Calculated properties

## tetragonal Cu2SeS [No. 115]
DFT-r2SCAN results
electric field gradient Vzz at S: 1.39 ×10²¹ V/m²
EFG asymmetry parameter η at the S site: 0.00
magnitude of the S quadrupole coupling constant: 2.33 MHz
max. NQR freq. (S): 1.16 MHz

## monoclinic SnGa3Pt2Sc2 [No. 8]
DFT-r2SCAN results
DOS at EF with SOC: 0.25 per eV per atom

## monoclinic Rb3OsO6H2 [No. 11]
DFT-r2SCAN results
energy above hull (E_hull): 1 meV per atom
atomization energy per atom: 4.13 eV/atom
mass density: 4.68 g/cm3
formation energy with SOC: -1.459 eV/atom

## triclinic C10H8CoN2O6V2 [No. 2]
r2SCAN+rVV10 results
number of 3d electrons per vanadium atom in filled states: 3.0
V 3d-band center vs. VBM (occupied states): -4.71 eV
number of 2p electrons per carbon atom in filled states: 2.6
C 2p-band center vs. VBM (occupied states): -5.44 eV
number of 2p electrons per oxygen atom in filled states: 4.8
O 2p-band center vs. VBM (occupied states): -3.87 eV